[DFT-PBEsol] CdSnO3 (space group R32), Nb substituting for Sn, 1 in 8: lattice constant a = 5.583 Å, lattice constant c = 14.43 Å, mean distance from the doped site to its 6 nearest neighbours = 2.013 Å, change in volume per atom = 0.826 %
[DFT-PBEsol] Al2Cu (space group C2/m), (100) face, 15.9 Å thick film: surface energy = 1.3 J/m²
[DFT-PBEsol] HfOs (space group Pm-3m), (110) surface, 6.8 Å film: mean distance to the nearest neighbour = 2.740 Å, distance between the film's outermost nuclei = 4.573 Å, shortest distance between two atoms = 2.689 Å
[WC] Al2AsSb (space group R3m), (11-20) face, 18.7 Å thick film: electron affinity = 4.3 eV
[PET-MAD-S 1.6 (machine-learned potential)] AlGa7As4Sb4 (space group Pm): bulk modulus = 57 GPa
[PW91] BaSrCa2F8 (space group P2/m): mean electron mass = 0.55 electron masses
[PBE0@PBE] In2GaP2As (space group Imm2), (010) surface, 8.2 Å film: calculated smallest direct gap = 2.386 eV
[HSE06@PBE] Al2CS (space group P3m1), (11-20) surface, 6.9 Å film: calculated band gap = 2.4 eV
[DFT-PBEsol] BaNi2PAs (space group I4mm): elastic constant C33 = 93.33 GPa, elastic constant C44 = 46.01 GPa
[DFT-r2SCAN] PtSeTe (space group P-3m1) (remark: doubtful: it includes the strain energy of another functional's geometry): energy of formation = -0.4 eV per atom
[DFT-PBEsol] MoSi3C4 (space group P3m1), neutral Si_Mo defect, 32-atom supercell: density of states within about 0.4 eV of the Fermi level = 0.238 states/eV per atom
[WC] Mn3Ge (space group Pm-3m), (111) face, 8.3 Å thick film: work function = 4.4 eV
[MACE-MPA-0 (machine-learned potential)] 2-manganese tetraphosphide: energy of formation = -0.4 eV per atom
[DFT (LDA)] MnBi2Te4, sheet: electron affinity = 4.3 eV
[r2SCAN+SOC] HfZrCu (space group I4mm): density of states within about 0.2 eV of the Fermi level = 0.481 states/eV per atom, mean Fermi velocity = 4.074 10⁵ m/s
[DFT-PBE] Sc2InGaO6 (space group R3): calculated band gap = 3.8 eV
[BLYP] HfTi4N5 (space group I4/m) (remark: doubtful: it includes the strain energy of another functional's geometry): energy of formation = -1.6 eV per atom
[DFT-PBEsol] Ba4F4I3Cl (space group I4mm) (remark: doubtful): hole mass (harmonic mean over directions) = 1.205 m_e
[DFT-r2SCAN] ferroelectric LiNbO3 (space group R3c): calculated band gap = 3.9 eV [expt.: optical gap = 3.78 eV (single crystal, indirect, non-reduced crystal, optical absorption)]
[DFT-PBEsol] magnesium oxide, thin film exposing the (110) face, thickness ≈ 7 Å, Ni substituted for the outermost Mg: mean distance to the nearest neighbour = 2.020 Å, height between the outermost atoms = 5.828 Å, distance from a replaced site to the nearest atom of the rest of the film = 1.994 Å
[DFT-PBE] CuSn4 (space group Ccce), (110) face, 5.7 Å thick film: density of states within about 0.2 eV of the Fermi level = 0.408 states/eV per atom
[DFT-PBE] D022 vanadium trialuminide, (100) face, 5.7 Å thick film: surface energy = 1.9 J/m²
[EAM (force field)] hcp Co (space group P63/mmc), (10-10) surface, 8.5 Å film: surface energy = 2.4 J/m² [expt.: Co (β (HCP), P63/mmc): mean surface energy = 2.1 J/m²]
[MACE-MPA-0 (machine-learned potential)] IrRh2Al3 (space group Cmmm), neutral Al_Ir defect, relative to the pure elements, supercell of 24 atoms: defect formation energy = 2.3 eV